[HSE06] tetragonal CoNi2Cu intermetallic (space group P4/mmm) (remark: doubtful: the cells may be in different spin or electronic states, so their differences needn't come from the stated change): electronic DOS in a window of about ±0.2 eV centered on the Fermi energy = 0.268 states/eV per atom, spin polarization near E_F = -28.75 %, highest spin moment of any atom = 2.245 μB
[r2SCAN+rVV10] tetragonal HfNbSn intermetallic (space group I4/mmm): electronic DOS in a window of about ±0.2 eV centered on the Fermi energy = 0.448 states/eV per atom
[r²SCAN] orthorhombic Mg2YAu intermetallic (space group Cmcm), (010) face, 15.2 Å thick layer: electronic DOS in a window of about ±0.2 eV centered on the Fermi energy = 0.558 states/eV per atom
[r²SCAN] trigonal zirconium niobium gallium carbide (Zr3NbGa2C2) (space group P3m1), (11-20) face, 6.5 Å thick layer: electronic DOS in a window of about ±0.2 eV centered on the Fermi energy = 0.587 states/eV per atom
[r²SCAN] cubic strontium copper germanide (SrCuGe) (space group P2_13), (001) face, 9.7 Å thick layer: electronic DOS in a window of about ±0.2 eV centered on the Fermi energy = 0.638 states/eV per atom
[HSE06] orthorhombic hafnium titanium molybdenum nitride (Hf2TiMoN2) (space group Amm2), (010) face, 14.9 Å thick layer: electronic DOS in a window of about ±0.2 eV centered on the Fermi energy = 0.391 states/eV per atom
[HSE06] NbRu5Al4 (space group P4/mmm), (110) surface, 8.6 Å film: electronic DOS in a window of about ±0.2 eV centered on the Fermi energy = 0.494 states/eV per atom
[PBEsol] trigonal Ta2W3Mo4 intermetallic (space group P-3m1), (11-20) face, 6.7 Å thick layer: electronic DOS in a window of about ±0.2 eV centered on the Fermi energy = 0.958 states/eV per atom